Compound; Symmetry; Theory; Result
NaO3RbSn; No. 15; r2SCAN meta-GGA; "hole effective mass along c 1.6 m0; m_h* normal to the bc plane 8.9 m0; effective mass of holes in the b direction 45 m0"
Na6O6Po; No. 148; r2SCAN meta-GGA; "hole effective mass in the ab plane 13 m0; hole effective mass along c 21 m0"
AtPZn2; No. 122; r2SCAN+rVV10; "hole effective mass in the ab plane 0.52 m0; hole effective mass along c 0.64 m0"
CaNaNbO4; No. 63; r2SCAN meta-GGA; "effective mass of holes in the a direction 0.95 m0; hole effective mass along c 3.3 m0; effective mass of holes in the b direction 9.5 m0"
BaIn2Nd2O7; No. 136; r2SCAN meta-GGA; hole effective mass in the ab plane 0.66 m0
CoRbS3Sc; No. 11; r2SCAN meta-GGA; "effective mass of holes in the b direction 0.50 m0; [101] hole mass 1.6 m0"
Cr2MnO6Zn; No. 146; r2SCAN+U; "hole effective mass in the ab plane 9.6 m0; hole effective mass along c 7.8 m0"
Ba2MnS5Zr; No. 36; r2SCAN+rVV10; "hole effective mass along c 3.6 m0; effective mass of holes in the b direction 8.2 m0; effective mass of holes in the a direction 14 m0"